Computed values

crystal & symmetry & method & Sb-site bond length averaged over the 2 nearest neighbours [Å] \\
\hline
RbKAuSb & P2$_1$/m & r²SCAN & 2.660 \\